First-principles data

When a neutral Sr vacancy in Ba6Sr2Pd (Fm-3m) (36-atom cell) is calculated with HSE, the largest single-site spin moment (m_max) is 0.036 μB.
When Au2Cu8Ge (C2/m) is calculated with HSE (remark: doubtful: it includes the strain energy of another functional's geometry), the formation energy from the elements is 0.02 eV per atom.
When a (11-20)-oriented InPdPtLa surface (P-6m2) (4.6-Å-thick slab) is calculated with optB88-vdW, the calculated Eg is 0.00 eV.
When Se replacing Cl (next to 1 Co) in CoCs3Cl5 (I4/mcm) (1 out of 20) is calculated with r2SCAN+rVV10, the total spin magnetic moment of the cell is 13 μB and the largest single-site spin moment (m_max) is 2.641 μB.
When a neutral W vacancy (site 1 of 3) in VW3CN3 (P3m1) (32-atom cell, from the pure elements) is calculated with GGA-PBEsol, the energy of formation is 2.58 eV.
When TaHf2Se3Te3 (Cm) is calculated with r2SCAN+D3(BJ)-ATM+SOC, the density of electronic states g(E) within roughly 0.2 eV on either side of the Fermi level is 0.377 states/eV per atom.
We ran r²SCAN on NaTePO5 (P-1) and found that its absorption edge at α = 10 μm⁻¹ is 4.799 eV, its optical reflectivity at a wavelength of 589 nm is 9.553 %, its refractive index n (λ = 589 nm) is 1.895, its k (589 nm) is 0.000, its refractive index n (λ = 193 nm) is 2.016 and its k (193 nm) is 0.970.
When a (010)-oriented Ni5Si surface (Cmmm) (10.2-Å-thick slab) is calculated with HSE (remark: doubtful), the spin polarization near EF is -46.07 %.
When Ca6Mg3Cu11AuGa9 (C222) is calculated with HSE, the density of electronic states g(E) within roughly 0.4 eV on either side of the Fermi level is 0.376 states/eV per atom.
When Sc replacing Zr in cesium zirconate (Cs2ZrO3) (Cmcm) (1 out of 6) is calculated with HISS, the calculated largest gap near EF is 3.223 eV, the calculated E_LUMO − E_HOMO is 2.816 eV, the total spin magnetic moment of the cell is 1 μB and the largest single-site spin moment (m_max) is 0.859 μB.
When a (11-20)-oriented PtCo2Ir surface (R-3m) (13.2-Å-thick slab) is calculated with GGA-PBEsol, the magnetization M is 1.02 Bohr magnetons per atom.
We ran SCAN+rVV10 on Te replacing In in delafossite silver indium oxide (R-3m) (1 out of 7) and found that its calculated largest gap near EF is 1.405 eV and its calculated E_LUMO − E_HOMO is 0.000 eV. In the lab, undoped AgInO2 (α, delafossite, R-3m) shows a band gap of 1.92 eV.
When Ni replacing Rh in AgRhMg5 (P4/mmm) (1 out of 4) is calculated with r²SCAN, the density of electronic states g(E) within roughly 0.4 eV on either side of the Fermi level is 0.405 states/eV per atom.
When a (11-20)-oriented AgBaSi surface (P6_3/mmc) (6.6-Å-thick slab) is calculated with DFT-LDA, the density of electronic states g(E) within roughly 0.2 eV on either side of the Fermi level is 0.761 states/eV per atom.
We ran r2SCAN+D3(BJ)-ATM on MgSc5Zn4 (P4/mmm) and found that its mean atomic volume is 19.2 Å³/atom.
We ran HISS on a neutral C vacancy defect in Ti5CN4 (I4/mmm) (calculated in a cell of 50 atoms) and found that its density of electronic states g(E) within roughly 0.4 eV on either side of the Fermi level is 0.306 states/eV per atom.
We ran GGA-PBEsol on Au7CdInGa2 (C2) and found that its mean bond length at the In site for 8-fold coordination is 3.001 angstrom and its mean bond length at the Cd site for 8-fold coordination is 2.927 angstrom.
When the (100) surface of Ca2Pt2Ge (Fdd2) (7.3 Å film) is calculated with GGA-PBEsol, the surface energy per unit area is 1.28 J m-2.
We ran GGA-PBEsol on Rb replacing Ba in Ag2ThBa2Se5 (C2/m) (1 out of 6) (remark: doubtful) and found that its ΔE_sub is 2.68 eV.
When the (11-20) surface of Mn3Fe3Co (R3m) (4.9 Å film) is calculated with GGA-PBEsol (remark: not the ground state; doubtful), the magnetization M is 1.18 Bohr magnetons per atom.
We ran optPBE-vdW on LaB7C (P-6m2) and found that its mean atomic volume is 14.7 Å³/atom.
We ran DFT-LDA on a (110)-oriented WYC2 surface (Pnma) (7.2-Å-thick slab) and found that its density of electronic states g(E) within roughly 0.2 eV on either side of the Fermi level is 0.424 states/eV per atom.
When a (110)-oriented slab of AgAuYMg (around 7 Å in thickness) is calculated with HSEsol, the calculated Eg is 0.00 eV.
When a two-dimensional (2D) nanosheet of VHf2S2Se4 (Cm) (2-layer slab) is calculated with vdW-DF2, the work function φ is 5.94 eV.